Simulation summary

InGaAsP (R3m) | r²SCAN | E_f: -0.37 eV per atom
AgCu₂PS₄ (Pmn2₁) | r²SCAN | magnetization M: 0.00 μB per atom
K₂LiRuH₆ (P3̄m1) | r²SCAN | density: 2.23 g/cm3 | energy relative to the most stable decomposition products: 80 meV per atom | energy of cohesion: 2.66 eV per atom
LaIr₂Ge₂ (P4/nmm) | r²SCAN | E_f: -0.87 eV per atom
V3Ru4Si (R-3m), (01-12) surface | r²SCAN | work function: 3.68 eV
Cr₂IrB₂ (Pnnm) | r²SCAN | mean atomic volume: 9.9 Å³ per atom
Ce₃Ta₂N₆ (I4/mmm) | r²SCAN | mean atomic volume: 14.6 Å³ per atom
InGeSe₃ (R3̄) | HSE06 | computed direct band gap: 1.82 eV
BiSc₆S₄ (Cmcm) | r2SCAN, harmonic | min ω_opt(Γ) (r2SCAN, < 0 if imaginary): 47 1/cm | highest zone-centre mode frequency from r²SCAN, neglecting LO–TO splitting: 390 1/cm | ω_min at cell-doubling q-points (r2SCAN, negative if imaginary): 25 1/cm | r²SCAN minimum phonon frequency (negative if imaginary, otherwise set to 0): 0 1/cm | max. phonon freq. (r2SCAN): 391 1/cm | r2SCAN phonon frequency averaged over all modes: 212 1/cm
Li2TeS3 (P21/c) | r2SCAN+rVV10 | E_f: -0.81 eV per atom
Ni₂AlO₄ (Fd3̄m) | r²SCAN (remark: the magnetic order is undecided) | magnetization M: 0.43 μB per atom
BiInO₄ (Cmmm) | r2SCANh | mean atomic volume: 13.2 Å³ per atom